Calculated properties

Task: estimate the rev-vdW-DF2 result for the band of the Sn-H stretch of SnH3 bonded to Si (the lower in wavenumber of 2 such; one mode per cell) at the reacting site after the step SnH4(g) → SnH3* + H* (at the two atoms of one dimer (bare Si and bare Si)) on bare Si(001) slab with the (2×1) reconstruction (2.4 nm² cell) (remark: not checked against measurements; the product may have lower forms).
Answer: infrared intensity (per cell, field normal to the surface) 0.0 km/mol

Q: What does r²SCAN on r²SCAN+rVV10 geometries give for the reaction Al-N + HCl → Al-Cl + H-N of one molecule with one Al-N bond in AlN (amorphous) (at one 1.85 Å bond picked for a low transition state, with the attacked Al bonded to 4 N, and the leaving N to 4 Al at angles of 88°, 92° and 113° to the bond) (remark: the same calculation in r2SCAN+rVV10 missed its lab check on reaction energies; a learned potential made the glass; other bonds change too; the search is unsure in glasses with a metal; the molecule falls apart with no barrier; the attacked bond doesn't fully break)?
A: The reaction energy (from the free gas and the empty glass, negative if favourable) is -0.20 eV.